DFT results

Within r2SCAN+rVV10 on rev-vdW-DF2 geometries, an ordered monolayer of the phosphonic acid C6H6F9O3P (R-PO(OH)2 → RPO3H* + H*, R = 1H,1H,2H,2H-perfluorohexyl, H* on a surface anion) on bare monoclinic HfO2(001) (1.9 molecules per nm², 1 per cell) (remark: not checked against measurements; the surface may rebuild to a lower form; protons moved, so the layer isn't quite the equation's product; includes a rearrangement of the surface) is found to have a grafting energy per molecule from the vapour onto the ungrafted surface (favourable when negative) of -5.39 eV.